Computed values

reaction Rh(acac)(cod)* → Rh(cod)* + acac* on Rh(111) precovered with 15.9 Zn per nm², 1.57 nm² cell, acac: acetylacetonate, cod: 1,5-cyclooctadiene
functional: rev-vdW-DF2
Rh–O distance in the transition state, breaking bond: 2.51 angstrom
absolute value of the transition-state imaginary frequency, frozen slab: 47 cm^-1
total net Bader charge of the adsorbed species in the TS geometry: -0.69 e
ZPE(TS) − ZPE(reactant state): -0.08 eV